Simulation summary

Au4Ag2ZnCd (I4/mmm), +2% uniaxial strain along [110] by PBEsol → volume 16.8 Å³ per atom